Computed values

Crystal	Case	Method	Remark	Energy of the final state with respect to the neutral site plus free H2 [eV]
V_O near the SiO2/relaxed Si0.25Ge0.75(001) interface	1.4 Å into the amorphous SiO2 from interface 1, total charge 0, reaction: Si-Si + H2 → Si-H + H-Si	HSE06	one path at one site in one model; the products have a lower arrangement; not checked against measurements	0.88